DFT results

With r2SCAN+rVV10, we obtain for Sn–Zn–In–O glass (15.1 at.% Sn, 14.3 at.% Zn, 10.4 at.% In and 60.2 at.% O) (remark: a learned potential made the glass) a vibrational specific heat (harmonic, T = 500 K) of 0.463 J g⁻¹ K⁻¹ and a vibrational specific heat (harmonic, T = 600 K) of 0.476 J g⁻¹ K⁻¹.
With r2SCAN+rVV10, we obtain for amorphous Zn74Mg15Ge11 oxide (remark: a learned potential made the glass) a vibrational specific heat (harmonic, T = 100 K) of 0.240 J g⁻¹ K⁻¹, a vibrational specific heat (harmonic, T = 150 K) of 0.346 J g⁻¹ K⁻¹, a vibrational specific heat (harmonic, T = 200 K) of 0.427 J g⁻¹ K⁻¹, a vibrational specific heat (harmonic, T = 250 K) of 0.486 J g⁻¹ K⁻¹, a vibrational specific heat (harmonic, T = 300 K) of 0.529 J g⁻¹ K⁻¹ and a vibrational specific heat (harmonic, T = 400 K) of 0.582 J g⁻¹ K⁻¹.